r²SCAN gives V3Co2Ir in C2/m a density of states within about 0.4 eV of the Fermi energy of 1.087 states/eV per atom, a highest Γ-point phonon frequency of the simulation cell of 279.7 cm-1 and a mixing energy relative to VIr and VCo in the P4/mmm structure of -6.016 meV per atom.
r²SCAN gives NiRhAl2 in R3m (remark: without LO-TO splitting) a highest Γ-point phonon frequency of 389 cm-1.
r2SCAN+rVV10 gives MnPd3O6 in Cmmm a total magnetic moment per atom of 0.45 μB per atom.
PET-OMAD-S (machine-learned potential) predicts that BaPtCu4 in P-6m2 has an incompressibility of 96 GPa.
r²SCAN gives RaPdO3 in P6_3mc an a of 5.857 angstrom, a unit cell dimension c of 5.323 angstrom, a ρ of 7.991 g/cm3, an average distance from each atom to its closest neighbor of 2.189 angstrom and an average bond length from Ra to its 9 closest atoms of 2.943 angstrom.
r2SCAN+SOC gives Sc2Ir3Zn in P-3m1 a ΔHf of -0.82 eV per atom.
HSE predicts that Ti2IrSi2 in P4/mbm (remark: doubtful: it includes the strain energy of another functional's geometry) has a ΔHf of -1.04 eV per atom.
GGA-PBEsol gives V2TaIr in P4_2/mmc an electron-phonon resistivity at 300 K of 34.4 micro-ohm cm.
PET-OMat-S (machine-learned potential) predicts that MgTi4SnC2 in P-6m2 has a Voigt–Reuss–Hill shear modulus of 61.69 GPa, a Hill-averaged Young's modulus of 154.7 GPa, a single-crystal elastic constant C11 of 229.4 GPa, a single-crystal elastic constant C12 of 66.98 GPa, a single-crystal elastic constant C13 of 42.49 GPa and a single-crystal elastic constant C33 of 188.3 GPa.
rev-vdW-DF2 predicts that IrPdCuGa in F-43m (remark: without LO-TO splitting) has a highest Γ-point phonon frequency of 207 cm-1.
rVV10 predicts that SnTi2Te6 in C2/m has a volume of 30.8 Å3/atom.
GGA-PBEsol gives Cs2HgF5 in P4/mmm (remark: without LO-TO splitting) a highest Γ-point phonon frequency of 417 cm-1.
r²SCAN gives TeO2 in C2 (+3% isotropic strain within the (100) plane) (remark: doubtful: two programs disagree under PBEsol) an a of 7.460 angstrom and a shortest center-to-vertex distance in the Te coordination polyhedron of 1.849 angstrom.
SevenNet-l3i5 (machine-learned potential) predicts that KClF6 in R-3 (remark: doubtful) has an incompressibility of 22 GPa.
r2SCAN+rVV10 gives ZrTi2Se3H3I3 in Cm a directionally averaged hole effective mass (harmonic mean) of 0.970 mₑ.
r²SCAN gives TeSO6 in R-3 (remark: without LO-TO splitting) a highest Γ-point phonon frequency of 828 cm-1.
SevenNet-l3i5+D3(BJ) (machine-learned potential) gives AgAuS in P2_1/m (-1% isotropic strain within the (100) plane) a volume of 22.1 Å3/atom.
r2SCAN+D3(BJ) gives SeO2 in Pmc2_1 (under uniaxial strain of +2% in the [010] direction) a lowest zone-centre optic mode frequency (negative when imaginary) of 46.36 cm-1.
PET-OMat-S (machine-learned potential) gives Ga3AlNAs3 in Pmm2 a lowest zone-centre optic mode frequency (negative when imaginary) of 63.27 cm-1.
PET-OMAD-S (machine-learned potential) predicts that Hf2In2N in R-3m (at 12 GPa) has a lowest zone-centre optic mode frequency (negative when imaginary) of 66.61 cm-1.
r²SCAN predicts that Y2LuAlS6 in R3 has a lowest zone-centre optic mode frequency (negative when imaginary) of 89.23 cm-1, an average ε∞ of 5.994, a long-wavelength index of refraction (isotropic average) of 2.448 and a signed birefringence (nε − nω) of -0.017.
r2SCAN+SOC predicts that LaPdHgGa2 in I-4m2 has a volume of 20.9 Å3/atom.
HSE predicts that cubic perovskite BaMoO3 in Pm-3m (+1.2% isotropic strain within the (001) plane) has a lowest zone-centre optic mode frequency (negative when imaginary) of 138.7 cm-1.
HSEsol+SOC gives CaZn3Te4 in Pm a calculated Eg of 1.56 eV.